Calculated properties

* SrSn2O3 (Cmcm): vdW-DF2 calculated band gap 0.94 eV
* Si3C (P-1), Mg substituting for Si (site 5 of 6), 1 in 24: LDA near-Fermi-level density of states (DOS, window half-width ≈ 0.4 eV) 0.165 states/eV per atom
* yttrium tungsten nitride (YWN₂) (Pnma, orthorhombic), (001) facet, 10.4 Å thick film: r2SCAN+D3(BJ)-ATM (remark: doubtful: it includes the strain energy of another functional's geometry) γ_surf 2.67 J/m²
* SnGe₃Si₃ (R3m, rhombohedral): HSE06 calculated largest gap near EF 0.510 eV, calculated energy separation between the highest filled and lowest empty states 0.510 eV
* Ti₂Co₂Pd intermetallic (P4/mbm, tetragonal): r²SCAN near-Fermi-level density of states (DOS, window half-width ≈ 0.2 eV) 0.880 states/eV per atom
* tantalum molybdenum nitride (Ta₃MoN₄) (P2/m, monoclinic), B_N center (next to 1 Mo and 5 Ta), 1/16 substitution: PBEsol near-Fermi-level density of states (DOS, window half-width ≈ 0.4 eV) 0.314 states/eV per atom
* LiEuPSe4 (Ama2), neutral Eu vacancy, 28-atom cell: PBEsol average outward relaxation of the first-neighbor shell around the defect 0.008 Å, max. displacement of host atoms 0.569 Å
* L10 VPt(110), 5.7 Å thick film: BEEF-vdW γ_surf 2.51 J/m²
* NbRhAu intermetallic (I4mm, tetragonal), neutral Rh_Au center, 27-atom host supercell: PBEsol near-Fermi-level density of states (DOS, window half-width ≈ 0.4 eV) 0.609 states/eV per atom
* 1T-PdSe₂ (P3̄m1, trigonal), neutral V_Pd center, 27-atom host supercell: SOGGA near-Fermi-level density of states (DOS, window half-width ≈ 0.4 eV) 0.465 states/eV per atom
* PtPd3Sb (C2/m), Ag substituting for Pd (next to 6 Pd, 1 Pt and 5 Sb), 1 in 18: BEEF-vdW near-Fermi-level density of states (DOS, window half-width ≈ 0.4 eV) 0.622 states/eV per atom
* Gd4RhIn (F-43m): r²SCAN near-Fermi-level density of states (DOS, window half-width ≈ 0.4 eV) 0.870 states/eV per atom, spin polarization near EF 11.74 %, largest on-site spin moment 7.526 Bohr magnetons
* Ti2Pd3In (P-3m1), Zr substituting for Ti (next to 3 In, 8 Pd and 3 Ti), 1 in 12: r²SCAN substitution energy -0.29 eV
* Pd₂AsSe (P2₁/c, monoclinic): MACE-MPA-0 (machine-learned potential) lowest zone-centre optic mode frequency (negative when imaginary) 52.95 1/cm
* Al₄PAs₂Sb (I4̄2m, tetragonal): PBEsol S-wave velocity of the polycrystalline material 3.234 km/s, elastic Debye temperature θD 373.5 K
* MoPt₃Pd₃ intermetallic, (0001) film, film thickness ~9 Å, plane indexed on the ordered lattice: BEEF-vdW electron work function 5.39 eV